Computed values

Within DFT-r2SCAN, Fe_{Ga} in GaAs (gallium(III) arsenide) (net magnetization 5 μB (q = 0), 4 μB (q = -1)) (remark: such barriers missed their lab check, and real ones can be far lower) is found to have a classical capture barrier from the configuration-coordinate curves (electron capture at charge 0) of 0.59 eV, a Marcus capture barrier (electron capture at charge 0) of 0.63 eV, a classical capture barrier from the configuration-coordinate curves (hole capture at charge -1) of 0.75 eV and a Marcus capture barrier (hole capture at charge -1) of 0.66 eV.
The etch step (*N)3Si(NH2) + HF(g) + H2O(g) → (*N)2SiF(NH2) + *NH + H2O(g) (HF breaking the Si-N back bond, with H2O as the proton's relay) on β-Si3N4(10-10) with 4.5 NH2 and 4.5 NH per nm² (1.32 nm² cell) was studied in HSE06-D3(BJ)//r2SCAN+rVV10 (remark: not checked against measurements), where its reaction energy (from the separated reactants to the separated products) equals -0.38 eV and its reaction energy (from the separated reactants to the separated products, at the best site found) equals -0.63 eV.
The reaction O-AlMe(OiPr)* + NH2 → O-AlMe(OCMe2)* + NH3 (hydrogen abstraction by a radical; following O-H* + AlMe2(OiPr) → O-AlMe(OiPr)* + CH4; the grafted Al is bonded to one O and one OH of the surface) on OH-terminated α-cristobalite SiO2(101) with 4.9 OH nm⁻² as single silanols (slab area 1.63 nm² per cell) was studied in HSE06-D3(BJ)//r2SCAN+rVV10 (remark: not checked against measurements; other bonds change too), where its reaction energy (from the separated reactants to the separated products) equals -0.59 eV, its reaction energy (from the separated reactants to the adsorbed products, before desorption) equals -1.68 eV and its desorption energy of the gaseous product equals 1.08 eV.
Within r2SCAN+rVV10//rev-vdW-DF2, the reaction Rh(acac)(cod)* → Rh(acac)* + cod* on Rh(111) precovered with 11.4 Al per nm² (1.57 nm² cell, acac: acetylacetonate, cod: 1,5-cyclooctadiene) (remark: the same calculation in rev-vdW-DF2 missed its lab check on clean surfaces' barriers; the layer has a lower arrangement that the search missed; the barrier may be far too high, as the path may not begin at the reactant's lowest pose; the saddle has no imaginary mode on a rigid slab; the surface itself rearranges; the search may have missed a lower arrangement of the layer; the clean surface's value is doubtful; the slab's lower magnetic state isn't used; it binds differently on the clean surface) is found to have an energy of the transition state less that on the clean surface, both relative to the gas of -1.39 eV.
Within r2SCAN with HSE06 band edges, Pt_{Sc} in cubic scandium(III) oxide (24d site, 6-fold O coordination, mean distance 2.12 Å) (remark: spin-orbit coupling matters here, and is left out; less sure for a partly filled d or f shell; a charge may not be stable; the host's gap may be too narrow) is found to have a transition level above valence band (+1/0) of 2.70 eV, a transition level below conduction band (+1/0) of 2.99 eV, a transition level above valence band (0/-1) of 2.93 eV and a transition level below conduction band (0/-1) of 2.76 eV.
Within HSE06 on r2SCAN geometries, (111) cleavage of AlP (aluminium phosphide) [F-43m, no. 216] (stepped cut, 7.74 Å × 7.74 Å cell with a cell angle of 60°) (remark: not checked against measurements; may depend on the slab's thickness) is found to have a relaxed work of separation (both faces together, for the lowest structure found in r2SCAN) of 2.36 J/m².
Intact adsorbed SiH2(NEt2)2 on (2×2)-O/Ru(0001) (0.25 ML, hcp hollow) (θ = 0.57 nm⁻²) was studied in r2SCAN on r2SCAN+rVV10 geometries (remark: partly dissociated, with a bond stretched by over 18%; at best metastable, as a reacted form is lower; a bond of the surface opens), where its work function with the adsorbate equals 4.13 eV.
wurtzite AlN with 8.33% Fe on the cation sublattice (fully relaxed, single Al44Fe4N48 SQS) was studied in DFT-PBEsol (remark: the same calculation in r2SCAN+rVV10 missed its lab check; the gap is narrow, which makes responses unsure), where its optical permittivity perpendicular to c equals 5.06 and its optical permittivity along c equals 5.35.
Within DFT-HSE06, an N vacancy with added O near the Si2N2O/Si(001) interface (d_int = 0.2 Å (in Si, from interface #1)) (remark: one site in one model; not checked against measurements) is found to have a binding energy (positive if bound) relative to a free O atom (charge 0 before and after) of 7.73 eV and a binding energy (positive if bound) relative to a free O atom (Fermi level at the CBM of Si) of 7.36 eV.
Within rev-vdW-DF2, CH3C(CH2)OH/Ir(100) (remark: this method missed its lab check) is found to have an adsorption energy (negative if bound) of -1.83 eV and a formation energy (against CH4(g), H2O(g) and H2(g)) of 1.52 eV.
Within rev-vdW-DF2, the band of the C-C stretch of CH3 bonded to C (mixed with the rock of CH3 bonded to C; the highest in wavenumber of 3 such; 3 modes per cell) at the reacting site after the step Hf(NEtMe)4 → Hf(NEtMe)3* + NEtMe* on p(2×2) asymmetric-dimer phase of bare Si(100) (supercell cross-section 1.2 nm²) (remark: the product may have lower forms) is found to have a harmonic wavenumber (intensity-weighted mean) of 1033 cm-1.
monolayer TaOBrI of NbOI2 type, Br-top and I-bottom (structure relaxed starting from a polar configuration) was studied in DFT-r2SCAN (remark: the same calculation in r2SCAN+rVV10 missed its lab check; it has no polar well), where its polar displacement of the metals along the metal-oxygen chain axis equals 0.000 Å.
Within DFT-HSE06, W_{i} in rhombohedral barium titanium oxide (remark: a lower state may be missing; spin-orbit coupling matters here, and is left out; less sure for a partly filled d or f shell; an unsure finite-size correction; the host's gap is unsure; the guest may have taken a host atom's site; this method missed its lab check) is found to have a transition level above valence band (+6/+5) of 2.22 eV and a transition level below conduction band (+6/+5) of 1.94 eV.
An O atom (bonded to 1 In and 2 Ga; 3.79 Å from the defect) at an O vacancy (charge 0; the missing O was bonded to 1 In and 2 Ga; nearest metals In at 1.4 Å, Ga at 1.5 Å, Ga at 2.5 Å, In at 3.4 Å and Ga at 3.6 Å) in amorphous indium-gallium oxide (1:5 In:Ga) was studied in DFT-r2SCAN (remark: such values missed their lab check; a learned potential made the glass), where its quadrupole coupling C_Q of ¹⁷O equals 4.95 MHz and its field-gradient asymmetry η equals 0.55.
Within DFT-r2SCAN, a free-standing (101) slab, 1.17 nm thick, of Ta2Si (ditantalum silicide) [I4/mcm, no. 140] (18-atomic-layer slab, Ta-terminated on both sides, unrelaxed spacing of 0.34 Å to the subsurface Si layer) is found to have a density of states at the Fermi level of 0.745 states/(eV atom).
Within rev-vdW-DF2, NH on the Al/Cu-terminated (101) facet of the θ phase of CuAl2 is found to have a net Bader charge on the adsorbate of -1.45 e, a work function change on adsorption (one adsorbate per 1.41 nm²) of -0.18 eV and a highest harmonic wavenumber of the adsorbate of 3392 cm-1.
Within PBEsol ΔSCF on r2SCAN+rVV10 geometries, a C atom (in C3H8AlO2; bonded to 3 H and C; one of 2 alike) of the adsorbed product of the step O-AlMe(OiPr)* + H2O → O-Al(OH)(OiPr)* + CH4 (earlier: AlMe2(OiPr) monomer binds at O-H and loses Me as CH4) on hydroxylated hexagonal La2O3(0001) surface at a coverage of 10.0 OH nm⁻² (θ = 0.83 nm⁻²) (remark: not checked against measurements; one of several forms of this termination; the surface is metastable, as it has a lower form; the product may have lower forms; a little less sure, as it converged slowly) is found to have a core-level C 1s binding-energy shift (relative to C bonded to 3 H and C in gaseous AlMe2(OiPr)) of -1.61 eV.
Within r2SCAN-D4//ωB97X-D3(BJ), the complex between the products Pt(CH2CHCH2)I and CH3CHCH2 of the gas-phase Pt(CH2CHCH2)2 + HI protolysis (spin singlet) (remark: not checked against measurements) is found to have an enthalpy at 298 K relative to the separated reactants of -149.7 kJ/mol.
the gas-phase dissociation CoCp(CO)(CNMe) → CoCp(CO) + CNMe (CNMe: methyl isocyanide) was studied in B2GP-PLYP-D3(BJ)//ωB97X-D3(BJ) (remark: not checked against measurements; the double hybrid and the other functionals disagree), where its bond dissociation energy at 0 K equals 2.49 eV.
Within DFT-r2SCAN, an N dangling bond (backed by two Si) with added H near the interface of Si3N4 on the polar faces of Al0.25Ga0.75N (5.3 Å into the amorphous Si3N4 from interface 1, the metal face, (0001), of Al0.25Ga0.75N against Si3N4) (remark: one site in one model; a lower structure may be missing; not checked against measurements) is found to have a binding energy (positive if bound) relative to a free H atom (Fermi level at mid-gap of Al0.25Ga0.75N) of 4.35 eV and a binding energy (positive if bound) relative to a free H atom (Fermi level at the CBM of Al0.25Ga0.75N) of 3.05 eV.
Within HSE06 ΔSCF, an Al atom (bonded to 3 O at 1.78 to 1.83 Å and 1 Al at 2.66 Å; 1.5 Å from the defect's centre; 4.7 Å into the amorphous Al2O3 from the interface) at an O vacancy (charge 0; 5.1 Å into the amorphous Al2O3 from the interface) in a stack of amorphous HfO2 on amorphous Al2O3 (remark: atoms' shifts narrowly missed their lab check; one small model of the interface; the frozen core made Al's shifts 12% off in test molecules) is found to have a core-level Al 2p binding-energy shift (relative to the same atom without the defect) of -0.93 eV.
the reaction SiH3N(CH3)2* → SiH2N(CH3)2* + H* on Si-terminated tetragonal MoSi2(112) precovered with 3.6 (Cp) per nm² (cell cross-section 1.65 nm^2) was studied in rev-vdW-DF2 (remark: this method missed its lab check on clean surfaces' barriers; the layer rearranges into a higher form than its reference, and a lower one may exist; the search may have missed a lower arrangement of the layer; it binds differently on the clean surface; the clean surface's cell may differ in width), where its energy of the transition state less that on the clean surface, both relative to the gas equals 1.60 eV.
O_i near the interfaces of the Hf0.5Zr0.5O2/SiO2/Si(001) stack (4.6 Å into the amorphous Hf0.5Zr0.5O2 from interface 3, the second interface of SiO2 with Hf0.5Zr0.5O2, bonded to 1 Hf + 2 Zr at charge -2) was studied in TASK (remark: one site in one model; shallow levels aren't counted), where its stable charge across the gap of Si equals -2 e.
Within r2SCAN-D4//ωB97X-D3(BJ), the product complex of the vapor-phase ligand redistribution Al(C2H5)F2 + Zn(C2H5)2 → Al(C2H5)2F + Zn(C2H5)F (spin singlet) (remark: not checked against measurements) is found to have an enthalpy at 298 K relative to the separated reactants of -100.4 kJ/mol.
Within DFT-r2SCAN, an O vacancy holding one H (charge -1; with two electrons trapped on metals) in amorphous mixed oxide of indium, gallium and zinc in the atomic proportions 3:1:1 (remark: not checked against measurements; a learned potential made the glass; with the core hole its sign may differ; most sites may ionize in a larger cell; some sites aren't minima in HSE06; some sites include a lasting rearrangement of the glass; most sites are probably less stable than at charge +1) is found to have a scatter (1σ) of the initial-state O 1s binding-energy shift (among 30 sites, each averaged over the O within 4 Å of the defect, relative to the same atoms without it) of 0.07 eV.
the homogeneous gas reaction of RuH2(PF3)3 with N2O yielding RuH2(O)(PF3)3 and N2 by transfer of an oxygen atom was studied in r2SCAN-D4//ωB97X-D3(BJ) (remark: the same calculation in ωB97M-V missed its lab check on activation energies; a far lower saddle may exist), where its transition-state enthalpy at 298 K (relative to the separated reactants, triplet path, step 1 of 2) equals 155.8 kJ/mol.
the Ni(001)/w-AlN(0001)/Ni(001) capacitor in short circuit (idealized single-domain stack with sharp interfaces, film of 8 cation planes, its in-plane lattice imposed on cubic close-packed Ni) was studied in PBEsol on r2SCAN+rVV10 geometries (remark: the same calculation in r2SCAN+rVV10 missed its lab check; the electrode is strained by up to 5.8%; includes any change in the interface's bonding), where its change in the electron barrier on polarization switching (pointing away from the electrode minus toward it) equals -0.11 eV.
Randomly placed Ru atoms on Al sites in Ru2Al3 [I4/mmm] (12.0 per 100 lattice sites, or 20% of the Al sites, begun with parallel moments, atoms at rest, averaged over directions) was studied in LDA + Kubo-Greenwood on PBEsol geometries (remark: a cell changed shape, which a film might not allow), where its residual resistivity of one spin channel alone (spin parallel to the starting moments) equals 500 μΩ cm and its residual resistivity of one spin channel alone (spin antiparallel to the starting moments) equals 480 μΩ cm.
Within DFT-r2SCAN, Al on Si's site next to interstitial H in 3C-SiC [F-43m] (3C polytype, charge 0, Cs symmetry, local vibrational mode: the highest of 3, mainly a stretch of C-H) is found to have a share of the mode's kinetic energy (on the defect's H) of 0.93, a share of the mode's kinetic energy (on a C 1.10 Å from the defect's H) of 0.07 and an angle of the motion from a ⟨110⟩ direction (for the defect's H) of 3 degrees.
Al_{i} in AuAl [P2_1/m, no. 11] (angle between the a and c axes of 92°) was studied in DFT-r2SCAN (remark: this method missed its lab check on diffusion in compounds; a lower path may exist; the path runs obliquely to this direction), where its migration barrier (across (001)) equals 0.76 eV and its activation energy of diffusion, formation plus migration (across (001), stoichiometric crystal at 300 °C) equals 2.72 eV.
An In atom (bonded to 6 O; 3.79 Å from the defect) at interstitial H (charge +1; as a hydroxyl; nearest metals In at 2.4 Å, In at 2.4 Å, In at 2.8 Å, In at 2.9 Å and In at 2.9 Å) in amorphous In-Ga oxide (In:Ga = 3:1) was studied in DFT-r2SCAN (remark: not checked against measurements; a learned potential made the glass; without the cell's charged background, about 0.2 eV higher per unit of positive charge; with the core hole its sign may differ), where its initial-state In 1s binding-energy shift (relative to its element's mean in the defect-free film) equals -0.07 eV and its initial-state In 1s binding-energy shift (relative to the same atom without the defect) equals 0.15 eV.
Within transition-state theory on HSE06-D3(BJ)//r2SCAN+rVV10, the reaction OH* + H2O2 → OOH* + H2O (surface group's replacement) on hydroxylated m-HfO2(-111) with 2.3 terminal and 2.3 bridging OH per nm² (slab area 1.31 nm² per cell) (remark: not checked against measurements; the barrier may be largely the molecule's release from another site; the products lie above the transition state; the reference surface relaxed to a lower form; the surface rearranged as it relaxed) is found to have a log10 of the rate constant of crossing the barrier in s⁻¹ (from the adsorbed state, 100 °C) of 8.2, a log10 of the rate constant of crossing the barrier in s⁻¹ (from the adsorbed state, 200 °C) of 9.2, a log10 of the rate constant of crossing the barrier in s⁻¹ (from the adsorbed state, 300 °C) of 9.8 and a log10 of the rate constant of crossing the barrier in s⁻¹ (from the adsorbed state, 400 °C) of 10.2.